Calculated properties

| Compound | Symmetry | Theory | Valence-band hole effective mass at an angle of 23° to a [m_e] | Hole effective mass along a direction 3° from [1−11] [m_e] |
|---|---|---|---|---|
| C18H14Br4N2O6 | P-1 | r2SCAN+rVV10 | 2.7 | 6.0 |